{"formula": "LaY2Pd2Al7", "sg": "R-3m", "xc": "r²SCAN", "volume [Å³ per atom]": 19.4}
{"formula": "KLaVS4", "sg": "P-1", "xc": "HSE", "sizes of the largest moments within atomic spheres (V) [μB]": 0.88}
{"formula": "Ta6RhPt5", "sg": "Immm", "xc": "r²SCAN", "mean Bader basin volume (Ta) [Å³]": 13.5, "mean Bader basin volume (Rh) [Å³]": 16.7, "mean Bader basin volume (Pt) [Å³]": 19.0}
{"formula": "ZrRuRhZn", "sg": "Pmmm", "xc": "r²SCAN", "quadrupole coupling size (Ru) [MHz]": 98.7, "highest NQR line (Ru) [MHz]": 29.5, "field gradient Vzz (Rh) [×10²¹ V/m²]": -8.46, "field gradient's asymmetry (Rh)": 0.15, "field gradient Vzz (Zn) [×10²¹ V/m²]": 1.06, "field gradient's asymmetry (Zn)": 0.78}
{"formula": "Ba3Pd4Zn4", "sg": "I-43m", "xc": "r²SCAN", "plasma frequency [eV]": 3.25, "rms Fermi velocity [×10⁵ m/s]": 3.89, "resistivity times mean free path [×10⁻¹⁶ Ω m²]": 20.1}
{"formula": "ZrNi6Ga6", "sg": "Immm", "xc": "r²SCAN", "magnetisation [T]": 0.068, "spin polarisation at Fermi level [%]": 28}
{"formula": "Cs2Ni2PtSe4", "sg": "Fmmm", "xc": "r²SCAN+rVV10", "mean Bader charge (Cs) [e]": 0.78, "mean Bader charge (Ni) [e]": 0.36, "mean Bader charge (Pt) [e]": -0.14, "mean Bader charge (Se) [e]": -0.54}
{"formula": "NaBa3RuO6", "sg": "R-3c", "xc": "r²SCAN", "hole mass (in the ab plane) [m_e]": 15, "hole mass (along c) [m_e]": 19}
{"formula": "Na2ZrCl6", "sg": "R-3", "xc": "HSE", "calculated least direct gap [eV]": 4.95, "calculated band gap with spin-orbit coupling [eV]": 4.90}
{"formula": "Li4US4", "sg": "C2/m", "xc": "r²SCAN", "net moment [μB per atom]": 0.00}
{"formula": "Ba11InSb9", "sg": "Iba2", "xc": "r²SCAN+rVV10 shifted to the HSE06 gap", "calculated onset above band gap [eV]": 0.16, "onset of direct absorption at 10 per μm [eV]": 1.65, "direct absorption at 589 nm [per μm]": 29, "efficiency of an ideal solar cell 0.5 μm thick by direct absorption [%]": 28.3}
{"formula": "Ba2MnO4", "sg": "Pnma", "xc": "HSE", "calculated least direct gap [eV]": 2.37}
{"formula": "Cs3SiS3", "sg": "C2/m", "xc": "r²SCAN+rVV10", "mean Bader basin volume (Cs) [Å³]": 38.2, "mean Bader basin volume (Si) [Å³]": 9.6, "mean Bader basin volume (S) [Å³]": 36.5}
{"formula": "monoclinic SrBiO3", "xc": "r²SCAN", "bulk modulus [GPa]": 122}
{"formula": "Ra2PaAmO6", "sg": "Fm-3m", "xc": "r²SCAN", "sizes of spin moments (with spin-orbit coupling, Am) [μB]": 5.15}
{"formula": "Cd3MnTe4", "sg": "Pmm2", "xc": "r²SCAN+rVV10", "volume [Å³ per atom]": 33.6}
{"formula": "Sr2AuIn", "sg": "P4/mmm", "xc": "r²SCAN", "field gradient Vzz (Sr) [×10²¹ V/m²]": -0.62, "field gradient's asymmetry (Sr)": 0.00, "quadrupole coupling size (Sr) [MHz]": 4.58, "highest NQR line (Sr) [MHz]": 0.763, "field gradient Vzz (In) [×10²¹ V/m²]": -9.95, "field gradient's asymmetry (In)": 0.00}
{"formula": "ScZrCoNi", "sg": "F-43m", "xc": "r²SCAN", "volume [Å³ per atom]": 16.1}
{"formula": "K2MoO4", "sg": "C2/m", "xc": "r²SCAN", "calculated band gap [eV]": 4.78}
{"formula": "CaAu4Al", "sg": "Cmcm", "xc": "r²SCAN", "states at the Fermi level [per eV per atom]": 0.27}
{"formula": "Pd14AuZn", "sg": "Amm2", "xc": "r²SCAN", "site moments (Au) [μB]": 0.03}
{"formula": "Rb3Ce2YTe6", "sg": "C2/m", "xc": "r²SCAN+rVV10", "volume [Å³ per atom]": 38.8}
{"formula": "CaHAt2", "sg": "P-1", "xc": "r²SCAN+rVV10", "hole density of states mass [m_e]": 2.2, "effective density of valence states at 300 K [per cm³]": 8.3e+19, "distance to the next valence band [eV]": 0.00}
{"formula": "Sr5Sn3", "sg": "I4/mcm", "case": "119Sn Mössbauer spectroscopy", "xc": "r²SCAN", "mean isomer shift against CaSnO3 or SnO2 [mm/s]": 1.87}